Simulation summary

[DFT-LDA] ordered TiPtGe0.5Sn0.5 (space group R3m, #160): heat of formation = -0.9 eV/atom
[GGA-PBEsol] Al3NbTa2Ti3W3 (space group Cmm2, #35): heat of formation = -0.2 eV/atom
[rVV10] AgHSe (space group Aem2): heat of formation = 0.0 eV/atom
[PET-OMat-S (machine-learned potential)] LaRuSn (space group P4/nmm, #129): heat of formation = -0.5 eV/atom
[MACE-MPA-0 (machine-learned potential)] D022 Ni3Ta: heat of formation = -0.4 eV/atom
[LAK] CrGe2 (space group I4/mmm, #139): heat of formation = 0.4 eV/atom
[MACE-MPA-0+D3(BJ) (machine-learned potential)] GeO4Ti (space group Pmc21, #26): heat of formation = -2.4 eV/atom
[DFT-LDA] GaLuTi (space group P4/nmm, #129): heat of formation = -0.4 eV/atom
[PET-OMat-S (machine-learned potential)] C4MoSi2Ti (space group P3m1, #156): heat of formation = 0.1 eV/atom
[GGA-PBEsol] O8PdSrV2 (space group P-3, #147): heat of formation = -2.1 eV/atom
[MACE-MPA-0 (machine-learned potential)] Bi2OSr4 (space group I4/mmm, #139): heat of formation = -1.5 eV/atom
[r²SCAN+D3(BJ)] BiS2Te (space group C2, #5): heat of formation = -0.2 eV/atom